Calculated properties

clean (111) surface of copper, reaction BuNH2 → C4H10N* + H* (by C-H scission; BuNH2 = butylamine), simulation cell cross-section 0.88 nm² by r²SCAN+rVV10 → atoms-in-molecules (AIM) charge of the reacting Cu atom at the transition state 0.06 e, atoms-in-molecules (AIM) charge of the reacting C atom at the transition state 0.60 e, atoms-in-molecules (AIM) charge of the reacting H atom at the transition state -0.30 e